## Fe3PtNi3 (space group I4mm, #107), Ni-site Cu (next to 8 Fe and 4 Ni), 1 out of 15
GAM results
D(E) averaged from about 0.4 eV below to about 0.4 eV above E_F: 0.996 states/eV per atom
degree of spin polarisation around E_F: -66.23 %
M_tot per cell: 53.62 Bohr magnetons
maximum local spin moment: 2.926 Bohr magnetons

## RbClF (space group I4/mmm), (100) surface, 7.9 Å film
HSE06 results
conduction band minimum below the vacuum level: 2.2 eV

## Fe3Co5Pt (space group Imm2, #44)
EAM (force field) results
remark: doubtful: the cell and its end members may not have kept one structure
enthalpy of mixing ΔH_mix from the I4/mmm end members Co8Pt and Fe8Pt: 11.06 meV atom⁻¹

## Nb15Rh (space group Pm-3m, #221), Nb-site Sc (site 4 of 4), 1 out of 30
HISS results
D(E) averaged from about 0.4 eV below to about 0.4 eV above E_F: 0.938 states/eV per atom

## Sr2Au2Al (space group Fdd2, #43), neutral Al-on-Au antisite defect, 30-atom simulation cell
r2SCAN+rVV10 results
D(E) averaged from about 0.4 eV below to about 0.4 eV above E_F: 0.539 states/eV per atom

## Gd2CuO4 (gadolinium cuprate) (space group I4/mmm, #139)
HSE06 results
D(E) averaged from about 0.4 eV below to about 0.4 eV above E_F: 0.087 states/eV per atom
degree of spin polarisation around E_F: 2.89 %
maximum local spin moment: 6.923 Bohr magnetons

## Pd2Te, (001)-oriented slab, thickness ~12 Å, Pt replacing the outermost Pd atoms
PBEsol results
theoretical energy gap: 0.0 eV

## Ba3Ni2O6 (space group I4/mmm, #139)
PBEsol+SOC results
theoretical energy gap: 0.0 eV